{"compound": "Zr2CuAu3", "space_group": "P4mm", "method": "DFT (PBEsol)", "formation energy from the elements [eV per atom]": -0.51}
{"compound": "IAtCl2", "space_group": "P-1", "method": "r2SCAN+D3(BJ)", "cell volume per atom [Å3/atom]": 35.6}